Simulation summary

formula & symmetry & method & magnetic moment per atom [μ_B/atom] \\
\hline
hexagonal intermetallic GdPdSn & #189 & DFT-LDA & 2.40 \\